Sb(OEt)3 adsorbed on α-cristobalite SiO2(101) with 4.9 single silanols per nm², molecularly adsorbed at 0.61 per nm² by r²SCAN+rVV10 (remark: this method missed its lab check) → Ead (negative values indicate attraction to the surface) -1.30 eV